Calculated properties

| Compound | System | Theory | Remark | Base-10 logarithm of the per-site net rate in s⁻¹ at 150 °C, assuming no competing reactions | Base-10 logarithm of the per-site net rate in s⁻¹ at 250 °C, assuming no competing reactions | Base-10 logarithm of the per-site net rate in s⁻¹ at 350 °C, assuming no competing reactions |
|---|---|---|---|---|---|---|
| amorphous Si3N4 with 4.3 NH2 and 4.3 NH per 100 Å² of surface | reaction [C5H7O2]* + Mo(cht)(CO)3 → [C5H7O2]Mo(cht)(CO)2* + CO (Mo(cht)(CO)3 = tricarbonyl(cycloheptatriene)molybdenum) at a full inhibitor layer of acetylacetone (enol) (bound by Hacac + NH2* → C5H7O2* + NH3; 3.4 per nm²), less one molecule per cell,, in-plane cell area 1.16 nm², pressure of the gas 10 Pa | transition-state theory on rev-vdW-DF2//r²SCAN+rVV10 | not checked against measurements; an unconfirmed saddle; its edge-sharing tetrahedra may be unusually reactive; one patch of a glass that a learned potential made; the slab has a lower form; with estimated vibrations | -11.2 | -9.2 | -7.8 |